First-principles data

compound & symmetry & case & method & remark & result \\
\hline
Rb2LiAsO4 & Cmc21 & F(O) center (site 3 of 3), 1 out of 24 & optB88-vdW & - & net magnetic moment of the simulation cell (spin only) 1 μB; maximum local spin moment 0.338 μB \\
K2LiGaF6 & Fm-3m & Zn(Ga) center, 1 out of 4 & TASK & - & net magnetic moment of the simulation cell (spin only) 1 μB; maximum local spin moment 0.259 μB \\
K3BiO4 & P-1 & V(K)⁰ center (site 1 of 3), 32 atoms per supercell & LDA & - & net magnetic moment of the simulation cell (spin only) 0.993 μB; maximum local spin moment 0.557 μB \\
HfZrSe3Te & C2/m & neutral Se vacancy (next to 2 Hf and 1 Zr), 36-atom cell & rVV10 & doubtful & net magnetic moment of the simulation cell (spin only) 0.166 μB; maximum local spin moment 0.019 μB \\
montebrasite (LiHAlPO5) & - & Si(Al) center (site 1 of 2), 1 out of 4 & r²SCAN & - & net magnetic moment of the simulation cell (spin only) 1 μB; maximum local spin moment 0.339 μB \\
Rb2CuCl2Br2 & P21/c & Ag(Cu) center, 1 out of 4 & PBEsol+D3(BJ) & doubtful: the k-mesh, or the interpolation on it, may be too coarse & net magnetic moment of the simulation cell (spin only) 0.000 μB; maximum local spin moment 0.000 μB \\
NaICl2 & P63/mmc & Se substituting for I, 1 in 8 & SCAN & - & net magnetic moment of the simulation cell (spin only) 1 μB; maximum local spin moment 0.511 μB \\
CdZn3Se4 & Cm & Cu(Cd) center, 1 out of 4 & LDA & doubtful: the moment doesn't fit the electron count, so bands are partly filled on this k-mesh & net magnetic moment of the simulation cell (spin only) 0.541 μB; maximum local spin moment 0.157 μB \\
Hf4TiS10 & P-3m1 & Sb substituting for Ti, 1 in 4 & HSE06+D3(BJ) & doubtful & net magnetic moment of the simulation cell (spin only) 0.500 μB; maximum local spin moment 0.079 μB \\
AlGeTe3 & - & V(Al)⁰ center in a sheet, 40 atoms per supercell & mBEEF & doubtful & net magnetic moment of the simulation cell (spin only) 3 μB \\
brownmillerite Sr2In2O5 & Ima2 & K(Sr) center, doped with 25% potassium & GGA-PBEsol & doubtful & net magnetic moment of the simulation cell (spin only) 0.499 μB; maximum local spin moment 0.168 μB \\
Cu3V2O8 & P21/c & Li substituting for Cu (site 2 of 2), 1 in 6 & r²SCAN & not the ground state & net magnetic moment of the simulation cell (spin only) 4 μB; maximum local spin moment 0.649 μB \\
3C-SiC & F-43m & W(Si) center, 1 out of 27 & GGA-PBEsol & doubtful: the moment doesn't fit the electron count, so bands are partly filled on this k-mesh & net magnetic moment of the simulation cell (spin only) 1.555 μB; maximum local spin moment 0.536 μB \\
Sr2NH & R-3m & Cu(i)⁰ center, 28 atoms per supercell & r²SCAN+rVV10 & - & net magnetic moment of the simulation cell (spin only) 1 μB; maximum local spin moment 0.100 μB \\
IrNi7 & Fm-3m & In(Ir) center, 1 out of 4 & HISS & doubtful & net magnetic moment of the simulation cell (spin only) 28.27 μB \\
Na2NiO2 & Immm & Al(Ni) center, -0.5% biaxial strain in the (100) plane (indexed on the ordered cell), 25% Al doping & LDA & - & net magnetic moment of the simulation cell (spin only) 0.974 μB; maximum local spin moment 0.571 μB \\